[r2SCAN+rVV10] amorphous SiO2 with 4.1 OH per nm², reaction O-[C3H9Si]* + Ru(acac)2(CO)2 → O-Ru(acac)(CO)2* + [C3H9Si]acac (Ru(acac)2(CO)2 = bis(acetylacetonato)dicarbonylruthenium) at a full inhibitor layer of (dimethylamino)trimethylsilane (bound by SiMe3(NMe2) + H* → SiC3H9* + C2H7N; 2.8 per nm²), less one molecule per cell,, 1.45 nm² cell (remark: not checked against measurements; a higher saddle may lie on the way; crowded by its periodic images; one patch of a glass that a learned potential made; the slab has a lower form): activation barrier (from the adsorbed state) = 3.09 eV
[HSE06-D3(BJ)//r2SCAN+rVV10] Si(100)-(2×1), with one OH and one H on each dimer, and every OH on the same side of the row, etch step (*Si)2(*SiH)Si(OH) + HF(g) + H2O(g) → (*Si)2(*SiH)SiF + H2O(g) + H2O(g) (HF replacing OH, with H2O as the proton's relay), 1.18 nm² cell (remark: r2SCAN+rVV10 missed its lab check on barriers; a higher saddle may lie on the way): activation barrier (from the adsorbed state) = 0.84 eV, transition-state energy (relative to the separated reactants) = -0.57 eV, reverse barrier (from the adsorbed products) = 0.46 eV, overall barrier (largest rise from any state to a later one, desorption included) = 1.11 eV